Computed values

MgHfPt2Sb2 [Fdd2]
functional: HSE
calculated gap between the highest occupied and lowest unoccupied levels: 0.182 eV